DFT results

| crystal | symmetry | method | result |
|---|---|---|---|
| triclinic Na2SiO2(OH)2·4H2O | P-1 | r2SCAN+rVV10 | elastic stiffness C44 16.9 GPa; elastic stiffness C55 12.0 GPa; elastic stiffness C66 9.7 GPa; elastic stiffness C14 4.7 GPa; elastic stiffness C15 2.2 GPa; elastic stiffness C16 -4.4 GPa |
| monoclinic CaMo2O7 | P21 | r2SCAN | elastic stiffness C44 5.2 GPa; elastic stiffness C55 10.1 GPa; elastic stiffness C66 12.1 GPa; elastic stiffness C15 8.2 GPa; elastic stiffness C25 5.0 GPa; elastic stiffness C35 -3.9 GPa |
| orthorhombic Ba2Pt8P | Amm2 | r2SCAN | elastic stiffness C11 244 GPa; elastic stiffness C12 120 GPa; elastic stiffness C13 114 GPa; elastic stiffness C22 186 GPa; elastic stiffness C23 99.1 GPa; elastic stiffness C33 212 GPa |
| tetragonal ZrTaC2 | P4/mmm | r2SCAN | elastic stiffness C11 545 GPa; elastic stiffness C12 177 GPa; elastic stiffness C13 122 GPa; elastic stiffness C33 618 GPa; elastic stiffness C44 193 GPa; elastic stiffness C66 239 GPa |
| triclinic CuWO4 | P-1 | r2SCAN | elastic stiffness C44 41.6 GPa; elastic stiffness C55 16.2 GPa; elastic stiffness C66 37.8 GPa; elastic stiffness C14 -5.5 GPa; elastic stiffness C15 -3.7 GPa; elastic stiffness C16 -20.3 GPa |
| monoclinic CeB4O6(OH)2Cl | Cc | r2SCAN+U | elastic stiffness C44 26.9 GPa; elastic stiffness C55 25.1 GPa; elastic stiffness C66 76.9 GPa; elastic stiffness C15 4.2 GPa; elastic stiffness C25 0.5 GPa; elastic stiffness C35 -2.6 GPa |
| orthorhombic HfRhAu2 | Pmmn | r2SCAN | elastic stiffness C44 64.9 GPa; elastic stiffness C55 57.4 GPa; elastic stiffness C66 23.5 GPa |
| orthorhombic YB2C | Pbam | r2SCAN | elastic stiffness C44 136 GPa; elastic stiffness C55 112 GPa; elastic stiffness C66 164 GPa |